formula	space group	case	functional	remark	electron band mass [m_e]
Li8ZrO6	R-3	at 9 GPa	DFT-PBEsol	doubtful	1.76
GeSi2N4	Pm	-2% uniaxial strain along [001]	GFN1-xTB (tight binding)	-	0.83
BiSbSTe2	R3m	+1.2% biaxial strain in the (0001) plane	PBE+D3(BJ)	-	0.19
Ca2ScNbO6	P4/mmm	-	r2SCAN+rVV10	doubtful	0.44